DFT results

| compound | space group | theory | result |
|---|---|---|---|
| FeCoF<sub>5</sub> | Immm, #71 | DFT-HSE06 | calculated smallest direct gap 3.62 eV |
| Zn7Sb2O12 | C2/c | DFT-r2SCAN | energy above the ground-state hull 17 meV/atom; cohesive energy 3.97 eV/atom; calculated density 6.23 g/cm^3; heat of formation with spin-orbit effects included -1.609 eV/atom |
| SrPtS<sub>2</sub>O<sub>8</sub> | C2/m, #12 | DFT-r2SCAN | hole effective mass along [010] 1.6 m₀; hole effective mass m<sub>h</sub>* at 2° from [001] 11 m₀ |
| ordered Sr<sub>0.5</sub>Ca<sub>0.5</sub>F<sub>2</sub> | P4/mmm, #123 | r2SCAN shifted to the HSE06 gap | energy at which direct absorption first reaches 1 per micrometre 9.25 eV; calculated E<sub>onset</sub> − E<sub>g</sub> 0.19 eV; energy at which direct absorption first reaches 10 per micrometre 9.85 eV; absorption coefficient at 589 nm from direct transitions 0.00 per μm; ideal solar cell efficiency for a 0.5 μm thick absorber with direct absorption only 0.0 % |
| Ag<sub>2</sub>SiTe<sub>3</sub> | Imm2, #44 | r2SCAN+rVV10 | ε<sub>2</sub> at 0.5 eV excluding the intraband (Drude) term 5.5; ε<sub>2</sub> at 0.75 eV excluding the intraband (Drude) term 5.3; ε<sub>2</sub> at 1 eV excluding the intraband (Drude) term 5.1; ε<sub>2</sub> at 1.25 eV excluding the intraband (Drude) term 3.2; ε<sub>2</sub> at 1.5 eV excluding the intraband (Drude) term 2.3; ε<sub>2</sub> at 2 eV excluding the intraband (Drude) term 3.8 |
| C15H13ClO5 | P-1 | r2SCAN+rVV10 | mean net atomic charge of C from Bader analysis 0.35 e; mean net atomic charge of H from Bader analysis 0.06 e; mean net atomic charge of O from Bader analysis -1.17 e; mean net atomic charge of Cl from Bader analysis -0.20 e |
| V5Mo4Co | P4/mmm | r2SCAN + spin-orbit coupling | spin-only magnetisation 0.12 T |
| Sc2Ga9Al | P4/mmm | DFT-r2SCAN | Al 3p PDOS per atom integrated over occupied states 1.7; occupied Al 3p band center relative to the Fermi level -5.38 eV |
| C<sub>13</sub>H<sub>14</sub>ClN | P2<sub>1</sub>, #4 | r2SCAN+rVV10 shifted to the HSE06 gap | refractive index for 589 nm light polarised at an angle of 13° to the a-axis 1.77; index of refraction for b-polarized light (589 nm) 1.85; n (λ = 589 nm, E at 19° to c) 1.95 |
| Mo<sub>5</sub>TiGe<sub>2</sub> | P-4m2, #115 | DFT-r2SCAN | incompressibility 234 GPa |
| Lu<sub>5</sub>Gd<sub>3</sub>O<sub>12</sub> | P1, #1 | DFT-r2SCAN | total magnetic moment per atom 0.3 μB/atom |
| SrPt3As | I4mm | DFT-r2SCAN | Pt 5d PDOS per atom integrated over occupied states 9.0; occupied Pt 5d band center relative to the Fermi level -3.41 eV; As 4s PDOS per atom integrated over occupied states 1.6; occupied As 4s band center relative to the Fermi level -12.48 eV; As 4p PDOS per atom integrated over occupied states 3.6; occupied As 4p band center relative to the Fermi level -5.15 eV |
| AuIrLa<sub>3</sub> | Pnma, #62 | DFT-r2SCAN | ω<sub>p</sub> 1.94 eV; Fermi velocity v<sub>F</sub> (rms) 2.07 ×10⁵ m/s; product of electrical resistivity ρ and carrier mean free path λ 29.2 ×10⁻¹⁶ Ω m²; minimum unscreened plasma frequency 1.69 eV; largest intraband plasma frequency 2.18 eV; ρ<sub>0λ</sub> along the best axis 24.1 ×10⁻¹⁶ Ω m² |
| LiBiC<sub>2</sub>O<sub>6</sub> | R-3, #148 | DFT-r2SCAN | Bi 6s PDOS per atom integrated over occupied states 1.9; occupied Bi 6s band center relative to the valence band maximum -8.50 eV; Bi 6p PDOS per atom integrated over occupied states 1.2; occupied Bi 6p band center relative to the valence band maximum -4.68 eV; C 2p PDOS per atom integrated over occupied states 1.4; occupied C 2p band center relative to the valence band maximum -6.24 eV |
| RuCr<sub>3</sub> | P4/mmm, #123 | DFT-r2SCAN | real part of the dielectric function at 633 nm 17; absorptive part ε<sub>2</sub> of the complex permittivity for 633 nm light 35 |
| VCrTlCl<sub>6</sub> | P-31c, #163 | r2SCAN+U+rVV10 | energy above the ground-state hull 35 meV/atom; calculated density 3.61 g/cm^3; heat of formation with spin-orbit effects included -1.398 eV/atom |